First-principles data

Calculations on MnFeNi6 in P4/mmm, #123 (+1% uniaxial strain along [001]) with DFT-LDA yield a lattice parameter a of 4.874 angstrom, a unit cell dimension c of 3.490 angstrom, a volumetric mass density of 9.273 g/cm^3, an avg. NN distance r_NN of 2.429 angstrom, a minimum distance from Ni to its nearest neighbors of 2.420 angstrom and a longest Ni bond length in the first coordination shell of 2.461 angstrom.
With GGA-PBEsol, we obtain for SeMoS6 in P4/mmm, #123 (at 4 GPa) a lattice parameter a of 4.609 angstrom, a unit cell dimension c of 9.278 angstrom, a volumetric mass density of 3.094 g/cm^3, an avg. NN distance r_NN of 2.293 angstrom and a ⟨d_NN⟩ (Se site, 6-fold coordination) of 2.325 angstrom.
Calculations on Ba2HfZrO6 in P4/mmm with GGA-PBE yield a lattice parameter a of 4.216 angstrom, a unit cell dimension c of 8.434 angstrom, a volumetric mass density of 7.091 g/cm^3 and an avg. NN distance r_NN of 2.280 angstrom.
Calculations on AgBiNCl in R3m (at 0.5 GPa) with rev-vdW-DF2 yield a lattice parameter a of 3.625 angstrom, a unit cell dimension c of 20.44 angstrom, a volumetric mass density of 7.843 g/cm^3, an avg. NN distance r_NN of 2.512 angstrom, a minimum distance from Cl to its nearest neighbors of 2.703 angstrom and a longest Cl bond length in the first coordination shell of 2.703 angstrom.
With r2SCAN meta-GGA, we obtain for GeBi2S2Te2 in I-4m2, #119 a lattice parameter a of 5.900 angstrom, a unit cell dimension c of 12.02 angstrom, a volumetric mass density of 6.429 g/cm^3, an avg. NN distance r_NN of 2.887 angstrom, a minimum distance from S to its nearest neighbors of 2.836 angstrom and a longest S bond length in the first coordination shell of 2.955 angstrom.
Calculations on TiTaAl6 in Cmmm, #65 (-1.5% biaxial strain in the (001) plane) with DFT-LDA yield a lattice parameter a of 5.274 angstrom, a unit-cell parameter b of 8.361 angstrom, a unit cell dimension c of 5.378 angstrom, a volumetric mass density of 5.472 g/cm^3, an avg. NN distance r_NN of 2.637 angstrom and a minimum distance from Ta to its nearest neighbors of 2.637 angstrom.
Calculations on PbFCl-type lanthanum oxychloride with GGA-PBE yield a lattice parameter a of 4.129 angstrom, a unit cell dimension c of 6.986 angstrom, a volumetric mass density of 5.307 g/cm^3 and an avg. NN distance r_NN of 2.661 angstrom. In the lab, LaOCl (P4/nmm) shows a = 4.119, c = 6.883 Å (298 K) and a density of 5.41 g/cm³ (PbFCl type, X-ray density from lattice constants, X-ray diffraction).
With GGA-PBEsol, we obtain for Hf3VO8 in Pmmm, #47 a lattice parameter a of 3.504 angstrom, a unit-cell parameter b of 4.945 angstrom, a unit cell dimension c of 7.000 angstrom, a volumetric mass density of 9.782 g/cm^3 and an avg. NN distance r_NN of 2.113 angstrom.
Calculations on Sn2GeTe3 in P-3m1 (+2% biaxial strain in the (11-20) plane) with GGA-PBEsol yield a lattice parameter a of 4.374 angstrom, a unit cell dimension c of 11.06 angstrom, a volumetric mass density of 6.383 g/cm^3, an avg. NN distance r_NN of 3.068 angstrom, a minimum distance from Ge to its nearest neighbors of 2.991 angstrom and a longest Ge bond length in the first coordination shell of 3.041 angstrom.
Calculations on WGeSi in Cm, #8 (+1% uniaxial strain along [010]) with r2SCAN meta-GGA yield a lattice parameter a of 12.21 angstrom, a unit-cell parameter b of 4.670 angstrom, a unit cell dimension c of 4.606 angstrom, a volumetric mass density of 10.98 g/cm^3, an avg. NN distance r_NN of 2.616 angstrom and a minimum distance from W to its nearest neighbors of 2.613 angstrom.
Calculations on Ni6As2P in P-6 (+1.5% biaxial strain in the (0001) plane) with GGA-PBEsol yield a lattice parameter a of 6.035 angstrom, a unit cell dimension c of 3.371 angstrom, a volumetric mass density of 8.323 g/cm^3, an avg. NN distance r_NN of 2.281 angstrom, a minimum distance from Ni to its nearest neighbors of 2.214 angstrom and a longest Ni bond length in the first coordination shell of 2.875 angstrom.
Calculations on TeSe2 in P4_32_12, #96 (+1% biaxial strain in the (110) plane) with GGA-PBE yield a lattice parameter a of 6.509 angstrom, a unit cell dimension c of 9.266 angstrom, a volumetric mass density of 4.831 g/cm^3, an avg. NN distance r_NN of 2.616 angstrom, a minimum distance from Te to its nearest neighbors of 2.615 angstrom and a longest Te bond length in the first coordination shell of 2.817 angstrom.